Calculated properties

harmonic transition-state theory on RPBE//rev-vdW-DF2 gives the reaction Si2H6* → 2 SiH3* on Ir(111) precovered with 2.5 Me-amd per nm² (1.61 nm² cell, Me-amd: N,N'-dimethylacetamidinate) (remark: the path may rise further; any barrier to entering the layer is left out; only an estimate, as no saddle converged) a log10 of the reactive sticking probability at 300 °C, assuming no blocking by the layer of -18.7.

harmonic transition-state theory on r2SCAN+rVV10//rev-vdW-DF2 predicts that the CoCl2* → CoCl* + Cl* step on CoSi2(111) with Si termination and 9.0 Cl per nm² preadsorbed (slab cell with a surface area of 1.12 nm²) (remark: the same calculation in rev-vdW-DF2 missed its lab check on clean surfaces' barriers; the saddle has no imaginary mode on a rigid slab; the surface itself rearranges; the layer rearranges into a higher form than its reference, and a lower one may exist; may include a further rebuilding of the surface; any barrier to entering the layer is left out; the saddle is mainly another motion than the bond's breaking) has a log10 of the reactive sticking probability at 300 °C, assuming no blocking by the layer of -8.7.

harmonic transition-state theory on r2SCAN+rVV10//rev-vdW-DF2 gives the reaction SiH3N(CH3)2* → N(CH3)2* + SiH3* on Si-terminated Mo3Si(110) precovered with 3.7 N(CH3)2 per nm² (slab cell with a surface area of 1.35 nm²) (remark: the same calculation in rev-vdW-DF2 missed its lab check on clean surfaces' barriers; the layer rearranges into a higher form than its reference, and a lower one may exist; the search may have missed a lower arrangement of the layer; any barrier to entering the layer is left out; may be too fast, as any rise to the separated fragments isn't counted) a log10 of the reactive sticking probability at 300 °C, assuming no blocking by the layer of -5.0.

harmonic transition-state theory on r2SCAN+rVV10//rev-vdW-DF2 gives the reaction Sc(Me-amd)Cp2* → Sc(Me-amd)(Cp)* + (Cp)* on Al/Sc-terminated Al3Sc(111) precovered with 6.9 H per nm² (2.03 nm² cell, Me-amd: N,N'-dimethylacetamidinate) (remark: the same calculation in rev-vdW-DF2 missed its lab check on clean surfaces' barriers; the search may have missed a lower arrangement of the layer; the barrier may be far too high, as the top wasn't joined to the reactant; any barrier to entering the layer is left out; no saddle, as the path falls straight to the products; may be too fast, as any rise to the separated fragments isn't counted) a log10 of the reactive sticking probability at 300 °C, assuming no blocking by the layer of -6.8.

harmonic transition-state theory on r2SCAN+rVV10//rev-vdW-DF2 gives the reaction Ru(PhEt)(chd)* → Ru(cyclo[CH2CHCHCHCHCH])(PhEt)* + H* on Ru(10-15) precovered with 5.9 CO per nm² (1.69 nm² cell, PhEt: ethylbenzene, chd: 1,3-cyclohexadiene) (remark: the same calculation in rev-vdW-DF2 missed its lab check on clean surfaces' barriers; may be too fast, as any rise to the separated fragments isn't counted) a log10 of the reactive sticking probability at 300 °C, assuming no blocking by the layer of 0.0.

harmonic transition-state theory on RPBE//rev-vdW-DF2 predicts that the elementary step CH3OH* → CH2OH* + H* on O-covered Mo(110) with 8.0 preadsorbed O atoms per nm² (slab cell with a surface area of 1.12 nm²) (remark: any barrier to entering the layer is left out) has a log10 of the reactive sticking probability at 300 °C, assuming no blocking by the layer of -14.5.

harmonic transition-state theory on optB88-vdW//rev-vdW-DF2 gives the reaction Si2H6* → SiH3SiH2* + H* on Si-terminated IrSi(011) (axes b < a < c) precovered with 4.4 PF3 per nm² (slab cell with a surface area of 1.57 nm²) (remark: the same calculation in rev-vdW-DF2 missed its lab check on clean surfaces' barriers; the saddle has no imaginary mode on a rigid slab; any barrier to entering the layer is left out) a log10 of the reactive sticking probability at 300 °C, assuming no blocking by the layer of -2.9.

harmonic transition-state theory on rev-vdW-DF2 gives Si3H8(a) → SiH3SiHSiH3(a) + H(a) on Si-terminated NbSi2(10-12) predosed to a coverage of 9.1 Cl atoms/nm² (slab cell with a surface area of 1.53 nm²) (remark: this method missed its lab check on clean surfaces' barriers; the layer has a lower arrangement that the search missed; the barrier may be too high, as the path starts above the reactants' lowest state; the surface itself rearranges; the layer rearranges into a higher form than its reference, and a lower one may exist; the search may have missed a lower arrangement of the layer; may include a further rebuilding of the surface) a log10 of the reactive sticking probability at 300 °C, assuming no blocking by the layer of -19.5.